compound, space group, case, theory, result
Pt2AgZn2, -, "(100)-oriented slab, thickness: approx. 7 Å, indexing: ordered cell, substitution: Ni for outermost Pt", DFT-HSE06, E_vac − EF 4.14 eV
BaLaAl2O6, Fm-3m, "Sc_La, 1-in-4 replacement", r2SCAN+D3(BJ)-ATM, density of states within about 0.4 eV of the Fermi energy 0.614 states/eV per atom